Calculated properties

| Formula | Symmetry | Functional | Modulus of elasticity in shear [GPa] | Young modulus [GPa] |
|---|---|---|---|---|
| Nb3Be2 | P4/mbm | r2SCAN | 77.3 | 201 |
| L10 PtHg | - | r2SCAN | 36 | 102 |